* H–Si(O)–CH₂–Si–Cl dimer under +2% strain: PBE strain and steric energy penalty 1.14 eV per dimer, E_ion 4.79 eV
* H–Si–Si–CH₃ dimer with S inserted into the dimer bond (+0.5% applied strain): PBE strain and steric energy penalty 0.37 eV per dimer, E_ion 4.67 eV
* H₂N–Si(O)–O–Si–F surface dimer under +0.5% strain: PBE strain and steric energy penalty 0.27 eV per dimer, E_ion 4.83 eV
* oxygen-bridged dimer H-Si(O)(O)-O-Si-CCH strained by −2%: PBE strain and steric energy penalty 0.82 eV per dimer
* H–Si–NH–Si(O)(O)–Br dimer model subjected to −1% strain: PBE strain and steric energy penalty 0.74 eV per dimer, E_ion 4.69 eV
* HO–Si–CH₂–Si–NH₂ surface dimer: PBE strain and steric energy penalty 0.17 eV per dimer, E_ion 3.95 eV
* Si(NH)–Si dimer bearing HCC on the left and OCH₃ on the right (−1% applied strain): PBE strain and steric energy penalty 1.31 eV per dimer, E_ion 3.29 eV
* H₃C-Si-O-Si(NH)-OH dimer structure: PBE strain and steric energy penalty 0.81 eV per dimer, E_ion 3.99 eV
* F–Si–CH2–Si–CH3 dimers at +1% strain: PBE strain and steric energy penalty 0.51 eV per dimer, E_ion 4.34 eV
* Cl–Si–Si–Br surface dimer: PBE strain and steric energy penalty 0.10 eV per dimer, E_ion 5.55 eV
* HO–Si–Si(O)–Br dimers at +1.5% strain: PBE strain and steric energy penalty 0.88 eV per dimer
* H₃CO-Si(O)-Si-OCH₃ dimer structure: PBE strain and steric energy penalty 0.97 eV per dimer, E_ion 3.89 eV
* −1%-strained H₃CO–Si–Si(O)(O)–H dimer configuration: PBE strain and steric energy penalty 1.09 eV per dimer, E_ion 3.79 eV
* NC–Si–O–Si–H dimers at +2% strain: PBE strain and steric energy penalty 0.23 eV per dimer, E_ion 6.66 eV
* Si–NH–Si(O) dimer capped with NC– (left) and –Cl (right) at a strain of −1%: PBE strain and steric energy penalty 1.17 eV per dimer, E_ion 6.43 eV
* HO–Si(NH)–CH₂–Si–OCH₃ dimer on a +1.5% strained surface: PBE strain and steric energy penalty 1.28 eV per dimer, E_ion 3.31 eV